monoclinic Mg$_2$Cd$_2$ZnHgTe$_6$ (C2), under biaxial strain of +0.5% in the (100) plane by LAK -> calculated electronic band gap 1.46 eV
hexagonal AgCo (P-6m2) by DFT (PBEsol) (remark: without LO-TO splitting) -> maximum zone-center phonon frequency (no LO-TO splitting) 229 cm⁻¹